Computed values

Li8HfO6 in R-3, at 6 GPa; WC; calculated VBM–CBM gap 5.48 eV
orthorhombic Sn2GeSiO8 in Cmmm, +2.4% uniaxial strain along [001]; HSE06@PBE; calculated VBM–CBM gap 3.12 eV
h-TiAl2, -1.2% biaxial strain in the (001) plane; DFT (r2SCAN); calculated VBM–CBM gap 0.00 eV
orthorhombic CdZnSn2Sb4 in Aem2; DFT (LDA); calculated VBM–CBM gap 0.00 eV